crystal & symmetry & case & method & remark & result \\
\hline
Ce-substituted Pca2₁ HfO2, 12.5% of cation sites & - & (111) film at -2% biaxial strain, one quasi-random Hf28Ce4O64 cell & HSE06 on r2SCAN+rVV10 geometries & not checked against measurements & computed band-gap energy (counting any defect levels) 4.00 eV \\
TiC & Fm-3m & dissolved Zn, rich limits set by the pure elements or spontaneous vacancies, ignoring other compounds & optB86b-vdW on r2SCAN geometries & not checked against measurements & Ti-rich equilibrium activation enthalpy of interstitial diffusion, with its most stable site as the zero of energy 6.05 eV; C-rich equilibrium activation enthalpy of interstitial diffusion, with its most stable site as the zero of energy 5.19 eV \\
gas-phase reaction AlFCl2 → AlFCl + Cl & - & - & ωB97M-V//PBE0-D3(BJ) & not checked against measurements & BDE at 298 K 490.0 kJ/mol; reaction free energy at 298 K and 1 bar 449 kJ/mol; reaction free energy at 500 K and 1 bar 421 kJ/mol; reaction free energy at 700 K and 1 bar 393 kJ/mol \\
a-InGaZnO (In:Ga:Zn = 10:1:1) & - & 6 Zn atoms, defect-free, quenched sample 3 & r2SCAN & not checked against measurements; a learned potential made the glass & site-to-site standard deviation of the initial-state zinc 1s core-level shift 0.27 eV; lowest initial-state Zn 1s core-level shift (CLS) with respect to the mean binding energy -0.49 eV; ΔBE_max(Zn 1s) (initial-state approximation, referenced to the site average) 0.43 eV \\
clean (111) surface of copper in comparison with amorphous HfO2 bearing 6.7 OH per square nanometer & - & initial uptake of MoO2Cl2 after the inhibitor 3-hexyne (100 Pa; a full layer wherever it stays), precursor at 10 Pa & transition-state theory on r2SCAN+rVV10 (no better than guessing on published processes) & this method missed its lab check on sticking probabilities; first steps on ideal surfaces, not a film's selectivity; one patch of a glass that a learned potential made; the limits are for a further step that takes 1 s or no time; this approach missed its lab check on selectivity; uptake on Cu(111) is rough & lower bound on log10 of the ratio of uptake rates, Cu(111) to HfO2, at 400 °C -2.2; lower bound on log10 of the ratio of uptake rates, Cu(111) to HfO2, at 550 °C -4.8; orders of magnitude by which uptake on Cu(111) is faster than on HfO2 at 400 °C, upper limit 0.0; orders of magnitude by which uptake on Cu(111) is faster than on HfO2 at 550 °C, upper limit 0.0 \\
gaseous CF3CH2I & - & name: 1,1,1-trifluoro-2-iodoethane & ωB97M-V//ωB97X-D3(BJ) & - & energy of the relaxed cation relative to the cation at the neutral geometry -0.06 eV \\
the intermediate in the aqueous cleavage of the Si-O bond of Si(CH3)3-OSi(OH)3 (a cluster model of a silylated oxide or low-k film) by HO2⁻ (keeping its O-O bond) & - & 3 further explicit waters, etchant at 1 mol/L, associative path; at this point: adduct & B3LYP-D4/C-PCM & - & Si–O_LG distance (LG: leaving group) 1.881 Å \\
cluster of 2 Ir atoms on Si(111) with each top Si atom bonded to one CH3 & - & - & r2SCAN+rVV10 & this method missed its lab check; reactions weren't searched for, so a lower one may exist & energy difference E(surface bonds broken) − E(lowest intact form) -6.06 eV \\